First-principles data

trigonal RuPt2 (P-3m1) / DFT-PBEsol / volume per atom: 14.5 A^3/atom